The (0001) facet of geikielite (magnesium titanate) (slab thickness = 4.6 Å) was studied in DFT (PBEsol), where its surface energy equals 1.2 J/m2. Within SevenNet-l3i5 (machine-learned potential), the (11-20) surface of HfN (P63/mmc) (9.4 Å film) is found to have a surface energy of 2.0 J/m2. Within MACE-MPA-0 (machine-learned potential), the (11-20) surface of BeGeAs2 (R3m) (5.7 Å film) is found to have a surface energy of 0.6 J/m2. Within DFT (PBE), the (11-20) surface of Ni3Cu3Al2 (R-3m) (10.2 Å film) is found to have a surface energy of 1.6 J/m2. The (11-20) surface of SnGeSeTe (R3m) (6.3 Å film) was studied in r2SCAN+SOC (remark: doubtful: it includes the strain energy of another functional's geometry), where its surface energy equals 0.3 J/m2. The (11-20) facet of L11 PtCu (R-3m) (slab thickness = 8.1 Å) was studied in DFT (PBEsol), where its surface energy equals 2.3 J/m2. The (110) facet of rock-salt lanthanum arsenide (Fm-3m) (slab thickness = 19.7 Å) was studied in DFT (PBEsol) (remark: doubtful: it includes the strain energy of another functional's geometry), where its surface energy equals 1.2 J/m2. The (100) surface of Co2NiAl (I4/mmm) (3.6 Å film) was studied in SevenNet-0 (machine-learned potential), where its surface energy equals 2.1 J/m2. The (100) facet of GaAl2As3 (I-4m2) (slab thickness = 8.1 Å) was studied in DFT (PBE), where its surface energy equals 0.7 J/m2. The (10-10) surface of TiSe (P63/mmc) (8.7 Å film) was studied in DFT (PBEsol), where its surface energy equals 1.1 J/m2. Within DFT (PBE), the (100) facet of DyCoSi (Pnma) (slab thickness = 3.5 Å) is found to have a surface energy of 1.3 J/m2. Experimentally, SiO2 (quartz, P3121) has a mean surface energy of 0.78 J/m² (powder). Within PBE+D3(BJ), the (0001) facet of α-quartz silica (P3221) (slab thickness = 9.2 Å) (remark: doubtful: it includes the strain energy of another functional's geometry) is found to have a surface energy of 2.3 J/m2. Within DFT (PBE), the (11-20) surface of CuPt-ordered GaAlAs2 (R3m) (8.0 Å film) (remark: doubtful: it includes the strain energy of another functional's geometry) is found to have a surface energy of 0.6 J/m2. The (100) facet of TiNiSi2 (Pmn21) (slab thickness = 7.6 Å) was studied in PET-OMat-S (machine-learned potential), where its surface energy equals 1.4 J/m2. Within DFT (PBE), the (100) facet of orthorhombic copper germanium selenide (slab thickness = 4.0 Å) is found to have a surface energy of 0.2 J/m2. Within DFT (PBEsol), the (010) facet of CrTiZrN3 (Imm2) (slab thickness = 8.8 Å) (remark: doubtful: it includes the strain energy of another functional's geometry) is found to have a surface energy of 1.4 J/m2. As measured, ZrO2 (tetragonal, P42/nmc) has a mean surface energy of 0.9 J/m² (nanostructure, surface enthalpy, nanocrystalline samples, area from XRD crystallite size, oxide melt solution calorimetry). The (100) facet of t-zirconium dioxide (slab thickness = 10.8 Å) was studied in r2SCAN meta-GGA (remark: doubtful: it includes the strain energy of another functional's geometry), where its surface energy equals 1.3 J/m2. Within MACE-MPA-0 (machine-learned potential), the (001) surface of RuPd2NiGe2 (P-4m2) (19.2 Å film) is found to have a surface energy of 1.1 J/m2. Within PBE+D3, the (110) facet of chalcopyrite GaP0.5As0.5 (slab thickness = 13.7 Å) (remark: doubtful: it includes the strain energy of another functional's geometry) is found to have a surface energy of 0.9 J/m2. The (110) facet of cadmium telluride (slab thickness = 4.7 Å) was studied in PBEsol+D3(BJ) (remark: doubtful: it includes the strain energy of another functional's geometry), where its surface energy equals 0.4 J/m2. When Ag (Fm-3m) is measured, the mean surface energy is 1.14 J/m² (crystal-vapour). Within CHGNet 0.3.0 (machine-learned potential), the (110) facet of silver (slab thickness = 8.5 Å) is found to have a surface energy of 0.6 J/m2. As measured, Cu (Fm-3m) has a mean surface energy of 1.7 J/m² (solid-vapor). Within PBEsol+D3(BJ), the (001) facet of copper (slab thickness = 9.1 Å) (remark: doubtful: it includes the strain energy of another functional's geometry) is found to have a surface energy of 2.9 J/m2. The (110) facet of Heusler TiNi2Al (slab thickness = 8.3 Å) was studied in DFT-LDA (remark: doubtful: it includes the strain energy of another functional's geometry), where its surface energy equals 2.2 J/m2. The (010) surface of Zn3S2Se (Imm2) (17.3 Å film) was studied in Stillinger-Weber (force field), where its surface energy equals 1.1 J/m2. The (0001) surface of α-Ga2O3 (R-3c) (6.8 Å film) was studied in PBEsol+D3(BJ) (remark: doubtful: it includes the strain energy of another functional's geometry), where its surface energy equals 1.8 J/m2. Within PET-MAD-S 1.6 (machine-learned potential), the (11-20) facet of NaLiAl2S4 (P3m1) (slab thickness = 7.7 Å) is found to have a surface energy of 0.1 J/m2. The (11-20) facet of Zr2IrAuSn2 (R3m) (slab thickness = 9.0 Å) was studied in r2SCAN+D3(BJ)-ATM, where its surface energy equals 2.0 J/m2. Within DFT (PBEsol), the (11-20) facet of TaNbCN (R3m) (slab thickness = 9.4 Å) is found to have a surface energy of 3.0 J/m2. Within EAM (force field), the (100) facet of TaNi3 (Pmmn) (slab thickness = 6.4 Å) is found to have a surface energy of 2.0 J/m2. The (100) facet of ordered Zr0.5Ti0.5O2 (Pmma) (slab thickness = 5.8 Å) was studied in r2SCAN meta-GGA, where its surface energy equals 0.9 J/m2. Within DFT (PBEsol), the (11-20) surface of Lu (P63/mmc) (8.8 Å film) (remark: doubtful: it includes the strain energy of another functional's geometry) is found to have a surface energy of 1.3 J/m2. The (010) surface of TaNbO5 (P21/m) (7.7 Å film) was studied in PET-OMAD-S (machine-learned potential), where its surface energy equals 0.7 J/m2.